DFT results

Formula	Space group	Functional	Cell volume per atom [Å³ per atom]
LiSr2PtN2	Pmmm	r²SCAN	18.6